1. NH2/NH-terminated β-Si3N4(0001) (6.0 and 6.0 nm⁻², respectively), reaction Ga-N-H* + TiCl4 → Ga-N-TiCl3* + HCl (next cycle's ligand exchange; following N-H* + GaMe3 → N-GaMe2* + CH4 and then N-GaMe2* + NH3 → N-GaMe(NH2)* + CH4 and then N-GaMe(NH2)* + NH3 → N-Ga(NH2)2* + CH4; the grafted Ga is bonded to one N and one NH2 of the surface), 1.50 nm² cell: HSE06-D3(BJ)//r2SCAN+rVV10 (remark: r2SCAN+rVV10 missed its lab check on barriers; a higher saddle may lie on the way) forward barrier from the adsorbed state 0.89 eV, ΔE‡ relative to separated reactants -1.29 eV, transition-state energy relative to the adsorbed products 0.15 eV
2. reaction Ni(PF3)4(g) + 2 SiH3N(CH3)2(g) → NiSi2(s) + 2 HN(CH3)2(g) + 4 PF3(g) + 2 H2(g): ωB97M-V with measured sublimation enthalpies and rev-vdW-DF2's formation energy of the solid (remark: this method missed its lab check) Δ_rH(298 K) 0.35 eV
3. amorphous oxide of In and Ga in the atomic ratio 1:5, O atom (neighbours Ga at 1.85 Å (which has 4 O), Ga at 1.91 Å (5 O), In at 2.10 Å (5 O); 3.71 Å from the defect) at an O vacancy holding one H (charge -1; as H on metal; the missing O was bonded to 1 In and 2 Ga; nearest metals Ga at 1.7 Å, In at 1.8 Å, Ga at 2.2 Å, Ga at 3.2 Å and Ga at 3.3 Å): HSE06 on r2SCAN geometries (remark: such values missed their lab check; a learned potential made the glass; metals trap two of the electrons, and in HSE06 such forms are almost never as stable as charge +1; the sign means little, as η is near 1) C_Q(¹⁷O) 3.67 MHz, asymmetry parameter η of the electric field gradient tensor 0.96
4. wet-chemical Si-H bond oxidation by aqueous H2O2 in a Si(SiH3)3-H cluster representing silicon, 4 further explicit waters, etchant at 1 mol/L, multistep oxidation: ωB97M-V/C-PCM//B3LYP-D4 (remark: this method missed its lab check; the change with temperature is unreliable) log10 of the Eyring rate constant per bond (s⁻¹) at 80 °C and 1 M etchant -10.5
5. α-cristobalite SiO2(101) with a single-silanol density of 4.9 nm⁻², band of the O-H stretch of weakly hydrogen-bonded OH bonded to Si (one mode per cell) at the reacting site after the step Ga-O-H* + HfCl4 → Ga-O-HfCl3* + HCl (earlier: GaMe3 binds at O-H and loses Me as CH4, then H2O replaces the grafted group's Me with OH, releasing CH4 (twice)), 1.6 nm² cell: r2SCAN+rVV10 (remark: such values missed their lab check in r2SCAN+rVV10; the product may have lower forms; rough for a hydrogen-bonded group) anharmonic wavenumber estimated from a Morse potential 3549 1/cm
6. HfO2/GaN(0001) interface with a nearby oxygen vacancy, 1.5 Å into the amorphous HfO2 from interface 2, the N face, (000-1), of GaN against HfO2, total charge +1, reaction: H in the O vacancy → the vacancy + H on a nearby anion: HSE06 + transition-state theory with a kT/h prefactor (remark: one path at one site in one model; not checked against measurements) log10(k_f/s⁻¹) with zero-point energy correction at 125 °C -10.9, log10(k_f/s⁻¹) with zero-point energy correction at 400 °C -1.0, log10 k_r (s⁻¹, ZPE-corrected, T = 125 °C) 9.1, log10 k_r (s⁻¹, ZPE-corrected, T = 400 °C) 10.9
7. amorphous oxide of In and Ga in the atomic ratio 2:1, In atom (bonded to 6 O at 2.11 to 2.25 Å), defect-free, quenched sample 6: HSE06 on r2SCAN geometries (remark: such values missed their lab check, which had only other elements; a learned potential made the glass) C_Q(¹¹⁵In) 46 MHz
8. ZB GaAs, vacancy-mediated hafnium diffusion on the gallium sublattice, path: the lowest for long-range travel, charge -2: GGA-PBEsol diffusion barrier 1.64 eV
9. the aqueous cleavage of the Sn-O bond of Sn(OH)3-OGa(OH)2(H2O) (a cluster model of an oxide of In, Ga, Zn or Sn, such as IGZO or ITO) by water, 3 further explicit waters, in pure water, hydrolysis: ωB97M-V/SMD//B3LYP-D4 (remark: this method missed its lab check; the metal has fewer neighbors than in many solids, so may react far more easily than its film; the metal may hold too few waters; ωB97M-V's barriers on metals are below measured ones; forms with a further bridge, which can be much lower, were left out) effective activation Gibbs energy at 25 °C (maximum rise above the lowest preceding minimum, reactants included) 54.2 kJ mol⁻¹, common logarithm of the transition-state theory (TST) rate per bond per second in pure water at 25 °C 3.3
10. rutile SnO2 (P42/mnm), Y on Sn's site, charge +1, spin 1, about C2v symmetry, nucleus: Sn with 6 O at 2.00 to 2.16 Å, 2.16 Å from the atom with the most spin, mean of 2 alike: PBEsol on HSE06 geometries (remark: not a gapped ground state in this method) Voronoi spin population of the atom -0.006 electrons
11. the reaction acac* + CH3CH2OH* → Hacac* + CH3CH2O* on Cu(111), Hacac: acetylacetone (enol), acac: acetylacetonate: optB88-vdW//rev-vdW-DF2 (remark: not checked against measurements) Δ_rE for separately adsorbed species -0.17 eV
12. zinc-blende AlAs (No. 216), interstitial hydrogen atom, net spin 0 μB at charge +1 and 1 μB at charge 0: DD-r2SCAN (remark: one charge is never the lowest (negative U); one vibration describes it poorly; such barriers missed their lab check, and real ones can be far lower) height of the crossing point above the initial-state minimum in the configuration coordinate diagram, hole capture at q = 0 0.00 eV
13. MgO (No. 225), gallium incorporated on the magnesium sublattice next to gallium incorporated on the magnesium sublattice, charge -1, spin 1/2, about C2h symmetry, nucleus: Ga with 5 O at 2.13 to 2.44 Å, part of the defect and with the most spin, mean of 2 alike: PBEsol on HSE06 geometries (remark: this charge is never the stable one; the isotropic part lacks core polarization) Fermi contact term for ⁶⁹Ga 4697 MHz, dipolar hyperfine coupling T(⁶⁹Ga) (A∥ = A_iso + 2T) 6.78 MHz
14. TiN (No. 225), free-standing wire, 1.58 nm across and running along [110],, 62 atoms per repeat, as Ti31N31: RPBE on rescaled r2SCAN geometries (remark: not checked against measurements) excess energy with respect to bulk at 0 K 0.334 eV atom⁻¹, effective surface energy γ_eff at 0 K (excess energy per nominal area) 2.19 J/m2
15. monoclinic Ga2O3, iron incorporated on the gallium sublattice, octahedral Ga site, charge +1, 2 unpaired electrons: HSE06 (partly with r2SCAN force constants) + T-matrix (remark: not checked against measurements; the defect's scattering is probably a little low; a charged defect's resonance can depend on the cell's size; leaves out scattering by the defect's spin or reorientation; the change in the bonds probably reaches beyond the atoms calculated) lowest resonant phonon-scattering frequency, sharp or broad, from the scattering phase shifts 5.0 THz
16. otherwise clean Ge(001)-2×1, reaction H* + H* → H2(g) (recombinative desorption) at facing atoms of two dimer rows (Ge-H and Ge-H), 2.56 nm² cell: r2SCAN+rVV10 ZPE contribution to the activation energy -0.14 eV, ZPE contribution to the reaction energy, taken to the separated products -0.13 eV
17. SiH3SiH2SiH2 adsorbed on Co/Si-terminated CoSi(100) precovered with 3.4 CH2CHCH2 per nm², 1.17 nm² cell: rev-vdW-DF2 (remark: the layer rearranges into a higher form than its reference, and a lower one may exist) net atoms-in-molecules (AIM) charge of the adsorbate 0.02 e, ΔΦ_ads 0.20 eV, highest unscaled harmonic adsorbate frequency ω_max 2120 1/cm
18. initially unpassivated InP(110) with oxygen adsorbed to an areal density of 12.2 atoms/nm², removal of one surface atom as In(g), 1.47 nm² cell: r2SCAN+rVV10 (remark: not checked against measurements; a rebuilt layer, which a real surface needn't reach; an upper bound) removal energy at the easiest site found, with any ligands taken from the surface 4.47 eV
19. O dangling bond (backed by one Si) near the interface of amorphous SiO2 on monolayer MoS2, 0.7 Å into the amorphous SiO2 from interface 2: HSE06+D3(BJ) (remark: one site in one model; a metastable level; includes a wider rearrangement of the stack; the defect moves or rebonds away from this site; this method missed its lab check) ε(+1/0) − E_VBM (monolayer MoS2) 1.21 eV, ε(0/-1) − E_VBM (monolayer MoS2) 0.60 eV
20. thermal ALD of Ir on Ir(111) from Ir(CH2CHCH2)(CO)3, then O2, then NH3, doses: 10 Pa for 2 s then 100 Pa for 10 s then 100 Pa for 10 s, with 5 s purges: a mean-field microkinetic model on rev-vdW-DF2 (worse than guessing on published processes) (remark: this model missed its lab check; the model has no sink for the precursor's carbon, so any that stays limits growth; no sign that the precursor is stable; the precursor may go on decomposing, so the real window may end far lower; the film may be impure; by-products leave only because the model's crowding weakens their binding; near this end, growth that counts as self-limited may still rise with the dose) maximum deposition temperature within the ALD window, scanned from 50 to 400 °C 250 °C
21. gaseous IrClBr, name: bromochloroiridium: G0W0@ωB97X-D3(BJ)//ωB97X-D3(BJ) (remark: not checked against measurements) BE of occupied level 7 (levels counted from the highest, degeneracies grouped) 12.0 eV, BE of occupied level 8 (levels counted from the highest, degeneracies grouped) 12.2 eV, BE of occupied level 9 (levels counted from the highest, degeneracies grouped) 12.4 eV, BE of occupied level 10 (levels counted from the highest, degeneracies grouped) 12.5 eV, BE of occupied level 11 (levels counted from the highest, degeneracies grouped) 12.5 eV, BE of occupied level 12 (levels counted from the highest, degeneracies grouped) 14.1 eV
22. H/Si(001)-(2×1), H-covered everywhere but the reaction site, reaction SiH2I2(g) → SiH2I* + I* (dissociative adsorption) at neighbouring atoms of two dimers in one row (bare Si and bare Si), 2.36 nm² cell: transition-state theory on HSE06-D3(BJ)//r2SCAN+rVV10 (remark: r2SCAN+rVV10 missed its lab check on barriers; a barrierless path may exist) log10 of the reaction rate per free site in s⁻¹ from the gas at 1 Torr and 1000 °C 3.8
23. amorphous Ga-Zn oxide (Ga:Zn = 5:1), O atom (bonded to 2 Ga; to 3 Ga without the defect; 2.43 Å from the defect) at an O vacancy (charge 0; the missing O was bonded to 3 Ga; nearest metals Ga at 1.5 Å, Ga at 1.5 Å, Ga at 2.4 Å, Ga at 2.9 Å and Ga at 3.3 Å): LAK on r2SCAN geometries (remark: such values missed their lab check; a learned potential made the glass; the sign means little, as η is near 1) C_Q(¹⁷O) -4.63 MHz
24. (111) face of bare aluminum, ordered monolayer of the phosphonic acid C11H25O3P (R-PO(OH)2 → RPO3H* + ½ H2, R = undecyl), 4.15 molecules per nm², 2 per cell: r2SCAN+rVV10 on rev-vdW-DF2 geometries (remark: not checked against measurements) substrate work function before coating 4.15 eV
25. amorphous oxide of In and Ga in the atomic ratio 3:1, Ga atom (bonded to 5 O; 2.24 Å from the defect) at interstitial H (charge +1; as a hydroxyl; nearest metals Ga at 2.2 Å, In at 2.6 Å, In at 2.6 Å, In at 2.7 Å and In at 2.7 Å): r²SCAN (remark: such values missed their lab check; a learned potential made the glass) ⁷¹Ga C_Q 15.8 MHz, asymmetry parameter η of the electric field gradient tensor 0.71
26. intermediate of the gas-phase reaction Ru(C2H5)Cp(CO)2 + HOSiH2OSiH2OH → Ru(OSiH2OSiH2OH)Cp(CO)2 + C2H6, singlet, whose only reacting bonds are the old Ru-C and the old H-O and the new H-C; path: proton relay through the neighboring OH; second reactant: a molecular model of a pair of neighbouring silanols; surface modeled: silica: ωB97M-V//ωB97X-D3(BJ) (remark: not checked against measurements) enthalpy at 298 K with respect to the infinitely separated reactants 107.7 kJ mol⁻¹
27. amorphous Ga-Zn oxide (Ga:Zn = 1:5), Zn atom (bonded to 4 O at 1.91 to 2.16 Å) (the lower in coupling of 2 such), defect-free, quenched sample 6: r²SCAN (remark: such values missed their lab check; a learned potential made the glass) ⁶⁷Zn NQCC (C_Q) -32.8 MHz, asymmetry parameter η of the electric field gradient tensor 0.45
28. monoclinic (P21/c) ZrO2 supercell with 12.5 Al atoms per 100 cation sites and 3.12 compensating vacancies per 100 O sites, with the dopants filling consecutive cation planes stacked along [001] of the polar phase, stress-free, Zr28Al4O62 cell: r²SCAN (remark: not checked against measurements; the polar phase is strongly distorted; the monoclinic phase is strongly distorted) energy difference from the polar Pca2_1 phase, E − E(Pca2_1) -28.7 meV per formula unit
29. amorphous In-Ga-Zn oxide (In:Ga:Zn = 3:1:1), metal with a share of the trapped electrons at an O vacancy (charge 0): r²SCAN (remark: such values missed their lab check, which had only other elements; a learned potential made the glass; some sites may ionize in a larger cell; some sites aren't minima in HSE06; some sites include a lasting rearrangement of the glass) mean absolute nuclear quadrupole coupling constant C_Q of indium-115 across 39 sites where that atom is indium 227 MHz, magnitude of the ¹¹⁵In NQCC C_Q, lowest of 39 In-occupied sites 91 MHz, maximum magnitude of the ¹¹⁵In quadrupolar coupling constant C_Q over 39 In sites 519 MHz, 1σ variation over 39 In sites in the unsigned ¹¹⁵In NMR quadrupolar coupling C_Q 95 MHz, average absolute ¹¹⁵In quadrupole coupling constant C_Q for the 6 sites where In is bonded to 3 O 303 MHz, average absolute ¹¹⁵In quadrupole coupling constant C_Q for the 24 sites where In is bonded to 4 O 224 MHz
30. 4H-SiC (P63mc), vanadium (V, which isn't a vacancy) on Si's site next to interstitial H, on the quasi-cubic site of Si, net spin 1 μB at charge +1 and 2 μB at charge 0: r2SCAN + one-dimensional multiphonon theory with HSE06 coupling (remark: such values missed their lab check badly, and real capture can be far faster) hole trapping cross-section at 300 K, direct multiphonon mechanism, trap charge 0 before capture 4.1e-19 cm²
31. amorphous Ga-Zn oxide (Ga:Zn = 2:1), Ga atom (neighbours O at 1.84, 1.89 and 1.89 Å; H at 1.56 Å; nearest metal Zn at 3.15 Å; 1.56 Å from the defect) at an O vacancy holding two H (charge 0; as two H on metals; the missing O was bonded to 2 Ga and 1 Zn; nearest metals Ga at 2.0 Å, Zn at 2.0 Å, Ga at 2.3 Å, Ga at 3.2 Å and Ga at 3.2 Å): LAK ΔSCF on r2SCAN geometries (remark: not checked against measurements; a learned potential made the glass) ΔE_B(Ga 2p) with respect to the pristine-film Ga average -0.22 eV
32. amorphous phase of In-Ga-Zn-O with 2:3:1 cation stoichiometry, O atom (neighbours Ga at 1.88 Å (which has 5 O), Ga at 1.89 Å (4 O), In at 2.09 Å (6 O), Zn at 2.27 Å (5 O)), defect-free, quenched sample 8, 1 eV broadening, energy scale calibrated to ZnO's measured peak: LAK with a full core hole on r2SCAN geometries (remark: not checked against measurements; a learned potential made the glass) X-ray absorption cross-section σ at O K-edge peak 1 of 3 0.99 Mb, O K-edge XAS peak cross-section (peak 2 of 3) 0.95 Mb, O K-edge absorption cross section at the 3rd of 3 peaks 0.42 Mb